DFT results

| formula | symmetry | system | theory | computed band gap [eV] | experiment |
|---|---|---|---|---|---|
| hexagonal Al3Zr5C | P6_3/mcm | - | r²SCAN | 0.0 | - |
| monoclinic Ti2Al2GeO9 | C2/c | - | r²SCAN | 2.7 | - |
| monoclinic As2Se2S | C2/m | - | HSE | 1.1 | As2Se2S (amorphous): optical gap 1.94 eV |
| tetragonal BeLi2SiS4 | I-4 | - | HSE | 4.2 | - |
| rhombohedral Zr5Hf3Ba8O24 | R-3m | - | HSE | 4.8 | - |
| CuAlTeSe | I212121 | - | DD-r2SCANH with spin-orbit coupling | 1.9 | - |
| triclinic PdTl2As4Se6S2 | P-1 | - | HSE | 1.5 | - |
| ZnAl2GeSb4 | I-42m | - | HSE | 0.8 | - |
| tetragonal Be2GeSiP4 | I-4 | - | evGW0 | 1.9 | - |
| BaTi2SnO6 | R3m | - | r2SCANh | 2.5 | - |
| beta-cristobalite-type germanium dioxide | I-42d | - | G0W0 with spin-orbit coupling | 7.3 | GeO2 (rutile, P42/mnm): optical gap 5.35 eV (direct-allowed transition) |
| ZnBe3Se4 | Pmn21 | - | DD-r2SCANH with spin-orbit coupling | 4.2 | - |
| orthorhombic NbAc3O7 | Cmm2 | - | HSE | 4.8 | - |
| triclinic Rb7Hf2Re3O24B4 | P-1 | spin-restricted | r²SCAN | 0.9 | - |
| antifluorite lithium sulfide | - | - | HSE | 4.3 | - |
| orthorhombic Ir2WB6 | Cmcm | - | HSE | 0.0 | - |
| orthorhombic GePS | Pnma | - | HSE | 1.1 | - |
| trigonal Cs2TiSnW2O16As2 | P3 | - | r²SCAN | 3.1 | - |
| orthorhombic NbTaAs2 | Imm2 | - | r2SCAN+rVV10 | 0.0 | - |
| orthorhombic ScSbTe3 | Pnma | - | HSE06+D3 | 1.1 | - |
| triclinic Zr2Hf2HgSr3O12 | P1 | - | DD-RSH-CAM with spin-orbit coupling | 4.9 | - |
| hexagonal aluminum oxyfluoride (AlOF) | P-6m2 | - | DD-r2SCANH | 9.4 | - |
| monoclinic CuSbTe | C2/m | - | r2SCAN+rVV10 | 0.0 | - |
| ZnBe2S3 | Cmc21 | - | HSE | 4.7 | - |